| Compound | System | Theory | Remark | Thermodynamically stable charge state for all Fermi levels in the GaN gap [e] |
|---|---|---|---|---|
| interstitial H near Si3N4-covered polar faces of GaN | 2.5 Å into the amorphous Si3N4 from interface 2, the N face, (000-1), of GaN against Si3N4, bonded to 1 N at charge +1, bonded to 1 Si at charge -1 | DFT-r2SCAN | one site in one model; shallow levels aren't counted | 1 |
| N vacancy with added 2 F near the interface of Al2O3 on GaN(0001) | 1.5 Å into the GaN from interface 1, the Ga face, (0001), of GaN against Al2O3 | HISS | one site in one model; shallow levels aren't counted | 1 |
| an N dangling bond (backed by three Ga) with added H near the interface of SiO2 on the polar faces of GaN | 1.0 Å into the GaN from interface 2, the N face, (000-1), of GaN against SiO2 | HISS | one site in one model; shallow levels aren't counted; a lower structure may be missing | 0.00 |
| an N vacancy near the interface of pseudomorphic Al0.25Ga0.75N on GaN(0001) | 4.2 Å into the GaN from interface 1, the Ga face, (0001), of GaN against Al0.25Ga0.75N, at a site bonded to 4 Ga | DFT-r2SCAN | one site in one model; shallow levels aren't counted | 1 |